| formula | method | result |
|---|---|---|
| ligand-exchange pathway from Ti(C2H5)Cl3 + Zn(C2H5)2 to Ti(C2H5)2Cl2 + Zn(C2H5)Cl in the gas phase | ωB97X-D3(BJ) | Ti–Cl bond distance (reacting bond, first reactant) 2.18 Å; MBO of the reacting Ti–Cl bond in reactant 1 1.15; Hirshfeld partial charge on the Ti atom of the first reactant 0.44 e; separation between the Zn and C atoms of the second reactant's reacting bond 1.96 Å; Mayer bond order of the reacting Zn-C bond in the second reactant 0.97; Zn Hirshfeld charge (reactant 2) 0.48 e |
| gas-phase ligand exchange Ti(N(CH3)2)2Cl2 + BH3 → TiH(N(CH3)2)2Cl + BH2Cl | ωB97X-D3(BJ) | Ti–Cl bond distance (reacting bond, first reactant) 2.23 Å; MBO of the reacting Ti–Cl bond in reactant 1 1.03; Hirshfeld partial charge on the Ti atom of the first reactant 0.45 e; separation between the B and H atoms of the second reactant's reacting bond 1.20 Å; Mayer bond order of the reacting B-H bond in the second reactant 0.98; B Hirshfeld charge (reactant 2) 0.18 e |